Computed values

Compound  Symmetry  Case  Functional  Remark  Isotropic ²⁹Si hyperfine parameter A_iso [MHz]  A_dip(²⁹Si) (A∥ = A_iso + 2A_dip) [MHz]
Si  -  Cl_i-Se_Si associate, charge 0, spin 1/2, about Cs symmetry, nucleus: Si with 1 Cl at 2.06 Å and 3 Si at 2.32 to 2.33 Å, 4.76 Å from the atom with the most spin  r2SCAN on HSE06 geometries  probably depends on the cell's size; sensitive to the k-mesh; the isotropic part lacks core polarization  -18.9  -1.33
4H-SiC  P63mc  vanadium (V, which isn't a vacancy) on Si's site next to interstitial H, 4H polytype, charge -2, spin 1, on the quasi-cubic site of Si, about Cs symmetry, nucleus: Si with 4 C at 1.84 to 1.96 Å and 1 H at 1.86 Å, 2.97 Å from the atom with the most spin  DFT-HSE06  the isotropic part lacks core polarization  -13.9  -0.67